RbCu2UBr8 in P-1, No. 2
functional: r2SCAN+U
nearest neighbours (Cu–Br): 2.27 Å
nearest neighbours (U–Br): 2.75 Å
nearest neighbours (Rb–Br): 3.54 Å

YbRhIn in Pnma, No. 62
functional: r²SCAN
nearest neighbours (Rh–In): 2.72 Å
nearest neighbours (Yb–Rh): 3.00 Å

FeGaSbO6 in C2/c
functional: r2SCAN+U
nearest neighbours (Ga–O): 1.94 Å
nearest neighbours (Sb–O): 1.95 Å
nearest neighbours (Fe–O): 1.99 Å

Eu$_3$AuO$_6$ in P$\bar{1}$, No. 2
functional: r²SCAN
nearest neighbours (Au–O): 1.99 Å
nearest neighbours (Eu–O): 2.25 Å